When the (11-20) surface of NaYSSe [R3m] (4.0 Å film) is calculated with HSE06, the VBM depth below vacuum is 6.18 eV. When a (110) thin film of ZrO2 (about 7 Å thick) is calculated with PBEsol, the VBM depth below vacuum is 5.90 eV. We ran r2SCAN on VNbO4(010) [#60] (11.5 Å film) and found that its VBM depth below vacuum is 4.79 eV. We ran PBEsol on Cs2CaCl2I2(100) [#139] (13.5 Å film) and found that its VBM depth below vacuum is 5.35 eV. When a (001) thin film of Pb2O3 (about 9 Å thick, with Si for the outermost Pb) is calculated with PBEsol, the VBM depth below vacuum is 5.88 eV. We ran LDA on a sheet of In3GaSe4 [Pm] (2 layers) (remark: doubtful) and found that its VBM depth below vacuum is 5.71 eV. We ran SCAN on Ga2PBi(110) [#122] (4.2 Å film) and found that its VBM depth below vacuum is 5.06 eV. When LiNd2O3H(010) [#71] (7.3 Å film) is calculated with r2SCAN, the VBM depth below vacuum is 3.86 eV. When the (11-20) surface of Pb4SnSSe4 [R3m] (8.5 Å film) is calculated with TASK, the VBM depth below vacuum is 4.48 eV. We ran PBEsol on Al3PAs2(010) [#44] (17.9 Å film) and found that its VBM depth below vacuum is 5.44 eV. We ran HISS on ZrMoN2(10-10) [#157] (10.6 Å film) and found that its VBM depth below vacuum is 3.32 eV. We ran N12-SX on a (110) thin film of LiCl (about 12 Å thick) and found that its VBM depth below vacuum is 6.71 eV. We ran r2SCAN on Ba2MgF6(100) [#139] (4.0 Å film) and found that its VBM depth below vacuum is 8.42 eV. We ran PBEsol on the (110) surface of SrCO3 [Ama2] (5.4 Å film) and found that its VBM depth below vacuum is 5.82 eV. We ran LDA on BaCuAs(001) [#198] (16.5 Å film) and found that its VBM depth below vacuum is 3.21 eV. We ran r²SCAN+D3(BJ) on a sheet of NaH2I [P21/m] (2 layers) and found that its VBM depth below vacuum is 6.16 eV. When a neutral missing selenium atom (next to 1 Sn and 2 Ti) in a sheet of ZrTi2Sn2Se10 (30-atom cell) is calculated with BEEF-vdW, the VBM depth below vacuum is 5.44 eV. We ran LDA on a sheet of MgI2 [R-3m] (1 layer) and found that its VBM depth below vacuum is 6.84 eV. When a 2D form of MnTeMoO6 is calculated with r²SCAN+rVV10, the VBM depth below vacuum is 6.37 eV. We ran vdW-DF-C09 on In3PAs2(100) [#44] (8.5 Å film) and found that its VBM depth below vacuum is 5.03 eV. When Sr2Au2PAs(11-20) [#187] (8.8 Å film) is calculated with PBEsol, the VBM depth below vacuum is 3.73 eV. When Ag2ClBr(110) [#122] (8.5 Å film) is calculated with TASK, the VBM depth below vacuum is 6.71 eV. When a 2D form of In2Te5 [#12] (2 layers) is calculated with LDA, the VBM depth below vacuum is 5.09 eV. We ran HSE06 on a bromine dopant on an iodine site in a sheet of CdI2 (1 in 24) and found that its VBM depth below vacuum is 7.03 eV.